Computed values

At the scalar-relativistic MP2 level, a pair of neutral N and K atoms in vacuum (lowest electronic state found, relative to the separated-atom limit) (remark: not checked against measurements) shows an E_int at R = 0.8 Å of 72.29 eV, an E_int at R = 0.9 Å of 41.62 eV, an E_int at R = 1 Å of 24.50 eV, an E_int at R = 1.1 Å of 14.95 eV, an E_int at R = 1.2 Å of 9.570 eV and an E_int at R = 1.3 Å of 6.462 eV. At the scalar-relativistic LDA level, a pair of neutral Sb and Au atoms in vacuum (lowest electronic state found, relative to the separated-atom limit) (remark: not checked against measurements) shows an E_int at R = 0.4 Å of 8670.6 eV, an E_int at R = 0.45 Å of 6044.3 eV, an E_int at R = 0.5 Å of 4363.8 eV, an E_int at R = 0.6 Å of 2441.2 eV, an E_int at R = 0.7 Å of 1407.8 eV and an E_int at R = 0.8 Å of 835.0 eV.